First-principles data

| Compound | Functional | Result |
|---|---|---|
| S substituting for Ge in plane 1 (site 3, 1 Ge and 3 Si neighbors) at the a-Ti0.50(Si,Ge)0.50/Si0.5Ge0.5 interface, sample 11 | PET-MAD (a learned potential, unrelaxed) | ΔE_seg (bulk reference) -0.633 eV |
| P-for-Ge substitution on the amorphous side of the Ti0.50(Si,Ge)0.50/Si0.5Ge0.5 junction (sample 4, site 6, local environment: 7 Ti, 1 Ge, 1 Si) | HSE06 (VASP, unrelaxed) | ΔE_seg (bulk reference) -1.26 eV; Φ_Bn shift 0.0347 eV |
| selenium interstitial at site 1 (1 Ti, 3 Ge and 3 Si neighbours) in an amorphous Ti0.50(Si,Ge)0.50 contact layer on Si0.5Ge0.5 (sample 19) | r2SCAN (VASP, relaxed) | ΔE_seg (bulk reference) -2.08 eV; Φ_Bn shift 2.51e-05 eV; change in volume relative to the undoped structure 12.6 Å³ |
| In_Si at the a-Ti0.50Si0.50/Si contact (plane 4, site 4, 4 Si neighbours, sample 3) | HSE06 + SOC | ΔE_seg (bulk reference) -1.08 eV; Φ_Bn shift 0.695 eV |
| Sb for Si in plane 4 (site 1, with 1 Ge and 3 Si as neighbours) at a contact of amorphous Ti0.50(Si,Ge)0.50 on Si0.5Ge0.5, wide sample 6 | HSE06 + SOC | ΔE_seg (bulk reference) -0.755 eV; Φ_Bn shift -0.468 eV |
| B for Si in plane 1 (site 1, with 2 Ti and 3 Si as neighbours) at a contact of amorphous Ti0.50Si0.50 on Si, sample 15 | r2SCAN (our DFT code, on VASP's structure) | ΔE_seg (bulk reference) -1.09 eV; Φ_Bn shift -0.0526 eV |
| As-doped a-Ti0.50Si0.50/Si contact (wide sample 1, dopant on Si site 1 in plane 1, coordination: 2 Ti + 3 Si) | PET-MAD (a learned potential, unrelaxed) | ΔE_seg (bulk reference) -0.699 eV |
| Ga for Ge in the film (site 10, with 8 Ti and 1 Si as neighbours) at a contact of amorphous Ti0.62(Si,Ge)0.38 on Si0.5Ge0.5, sample 1 | PET-MAD (a learned potential, unrelaxed) | ΔE_seg (bulk reference) 0.525 eV |